Computed values

## Cd3HgZnS5 in P1, triclinic, neutral Cd vacancy (VCd) (site 3 of 3), 30-site supercell
r²SCAN results
mean outward shift of the defect site's first shell of neighbours: -0.115 Å
largest shift of a host atom: 0.191 Å

## Ti4TaV3C4 in R3m, rhombohedral, Zr replacing Ti (Zr_Ti) (site 2 of 2), 1 in every 8 substituted
r²SCAN results
density of states within about 0.4 eV of the Fermi level: 0.739 states/eV per atom

## La3AgAl3Ge2(10-10) slab in P-62m, hexagonal, film 12.6 angstroms in thickness
LDA results
work function: 2.63 eV

## In4Ga4S3Se5 in P3m1, trigonal, neutral Se vacancy (VSe) (site 1 of 5), 48-atom cell, μi = μi(pure element)
HSE06+D3(BJ) results
remark: doubtful: it includes the strain energy of another functional's geometry
formation energy: 2.22 eV